DFT results

Compound	Space group	Functional	Density of states within about 0.2 eV of the Fermi level [states/eV per atom]
AuPt2Zn	P4/mmm	r2SCAN+SOC	0.628